| Formula | Space group | Method | Calculated minimum direct energy gap [eV] |
|---|---|---|---|
| BaSnN2 | P4/nmm | HSE06 hybrid DFT | 1.120 |